Task: estimate the one-shot HSE06 on r²SCAN+rVV10 orbitals and geometries result for a free-standing (110) film of 6 cation layers cut from tetragonal (P42/nmc) HfO2 (indexed on a 3.6 × 3.6 × 5.2 Å cell, with 1 NH3 taken up on each face per 26 Å² cell) (remark: not checked against measurements; the film left that phase as it relaxed, and what it became depends on the search; the bare film was held to its symmetry).
Answer: energy of adsorption on the initially bare film, per NH₃ (negative when energetically favoured) -2.508 eV

Q: What does LDA on r²SCAN+rVV10 geometries give for a vacuum-separated Hf₀.₅Zr₀.₅O₂ (110) slab containing 2 cation planes and constructed from the tetragonal structure (space group P42/nmc) (indexed with a = 3.6 Å, b = 3.6 Å, c = 5.2 Å, alternating Hf/Zr layers, coverage of 2 H₂O per 26 Å² surface cell on each side) (remark: the same calculation in r2SCAN+rVV10 missed its lab check; the bare film was held to its symmetry)?
A: The energy of adsorption on the initially bare film, per H₂O (negative when energetically favoured) is -3.141 eV.

Task: estimate the PBEsol on r²SCAN+rVV10 geometries result for a free-standing (110) slab of cubic (Fm-3m) ZrO₂ with 8 cation layers (with 2 adsorbed H₂O per face in a 36 Å² surface unit cell) (remark: the same calculation in r2SCAN+rVV10 missed its lab check; the film left that phase as it relaxed, and what it became depends on the search; rough, as the bare film leaves this phase).
Answer: energy of adsorption on the initially bare film, per H₂O (negative when energetically favoured) -1.637 eV